Computed values

Q: What does r²SCAN on r²SCAN+rVV10 geometries give for an interstitial O at the 180° domain wall on (010) in polar orthorhombic (Pca21) Hf0.5Zr0.5O2 (with the tetragonal pattern reversed and the polar layers in register, which is locally Pbca, cations ordered in planes that alternate along c, charge -2, defect at (0, 0, 0.5) of the non-polar parent's cell, one defect per 53 Å² of wall, wall moving with oxygen crossing the cation plane) (remark: not checked against measurements)?
A: The barrier for the same area of wall without the defect is 0.774 eV.